Calculated properties

tetragonal WPd3 in I4/mmm, at p = 2.5 GPa | EAM (force field) | lowest optical-branch frequency at the BZ center (negative for an imaginary mode) 118.7 1/cm
Ni6CoSb in P-6m2 | r²SCAN | lowest optical-branch frequency at the BZ center (negative for an imaginary mode) -46.64 1/cm
MnCoSi4 in P4/mmm, on the lattice of MnOsSi4 | MACE-MPA-0 (machine-learned potential) | lowest optical-branch frequency at the BZ center (negative for an imaginary mode) 93.63 1/cm
orthorhombic GaAl3N2As2 in Cmm2 | HSE06 | lowest optical-branch frequency at the BZ center (negative for an imaginary mode) 118.3 1/cm
orthorhombic In3AlP3Sb in Pmm2, same cell size and shape as In3AlAs3Sb | HSE06 | lowest optical-branch frequency at the BZ center (negative for an imaginary mode) 65.50 1/cm
monoclinic ZrTiSe4 in P2/m, uniaxially strained by -3% along [010] | optB88-vdW | lowest optical-branch frequency at the BZ center (negative for an imaginary mode) -100.0 1/cm
cubic Hf2IrCu in Fm-3m, same cell size and shape as Hf2FeCu | HSE06 | lowest optical-branch frequency at the BZ center (negative for an imaginary mode) 74.73 1/cm
trigonal RaCaPd2O6 in P3m1 | PET-MAD-S 1.6 (machine-learned potential) | lowest optical-branch frequency at the BZ center (negative for an imaginary mode) -98.97 1/cm
Rh2PtCu3 in Amm2, +2.25% shear strain between [100] and [010] | GGA-PBEsol | lowest optical-branch frequency at the BZ center (negative for an imaginary mode) 117.9 1/cm
ScInSSe in R3m | r²SCAN | lowest optical-branch frequency at the BZ center (negative for an imaginary mode) 46.35 1/cm
MgCdPt2In2 in P-4m2, +2% biaxial strain in the (001) plane, other dimensions held | PET-OMAD-S (machine-learned potential) | lowest optical-branch frequency at the BZ center (negative for an imaginary mode) 65.74 1/cm
Ag3CuAl4 in P4/mmm | MACE-MPA-0 (machine-learned potential) | lowest optical-branch frequency at the BZ center (negative for an imaginary mode) 27.43 1/cm